Calculated properties

We ran ωB97M-V/SMD//B3LYP-D4 on the first intermediate in the aqueous cleavage of the Ge-Si bond of GeH(SiH3)(OH)-SiH3 (a cluster model of SiGe) by water (helped by H3PO4) (3 further explicit waters, etchant at 1 mol/L, direct path with no adduct; at this point: with the bond broken and a new group on the center) and found that its q_IAO(central Ge) is 0.99 e and its IAO-derived partial atomic charge on the Si being displaced is -0.24 e.